Computed values

According to r²SCAN+rVV10, HfSn4Se10 (P-3m1) has a cell volume per atom of 26.2 Å^3/atom.
At the DFT-LDA level, FeIr3 (Pm-3m, No. 221) (+0.8% uniaxial strain along [001]) shows a total magnetic moment per atom of 0.00 μ_B/atom.
According to r2SCAN meta-GGA, tetragonal zircon BiVO4 has an electron band mass of 1.31 m0.
At the r2SCAN meta-GGA level, La6MoO12 (R-3, No. 148) shows a calculated density of 6.139 g/cm³, an average nearest-neighbour interatomic distance of 2.188 angstrom, a lattice parameter a of 10.29 angstrom, a lattice parameter c of 9.929 angstrom and a mean distance between the lanthanum site and the 6 closest atoms of 2.454 angstrom.